Compound & System & Method & Mean bond length ⟨Ti–F⟩ [Å] & d_avg(Ti–OH) [Å] & d_avg(Ti–OH₂) [Å] & Number of hydrogen bonds donated to outer-sphere water molecules & Number of hydrogen bonds accepted from outer-sphere water molecules \\
\hline
TiF(OH)3(H2O)2⁻ (aq) & octahedral, spin multiplicity 2 & B3LYP-D4/C-PCM with 12 explicit outer waters & 1.904 & 2.009 & 2.348 & 7 & 8 \\